DFT results

Calculations on the reaction Si-O + CH3OH → Si-OCH3 + H-O of one molecule with one Si-O bond in HfSiO₄ (amorphous) (at one 1.63 Å bond picked as typical, with the attacked Si bonded to 4 O, and the leaving O to 1 Si and 1 Hf at an angle of 137° to the bond) with PBE0-D3(BJ) on r2SCAN+rVV10 geometries (remark: a learned potential made the glass; the highest of 2 saddles; the attacked bond doesn't fully break; a higher saddle may lie on the way) yield a calculated E_g(Γ) at the transition state of 6.29 eV.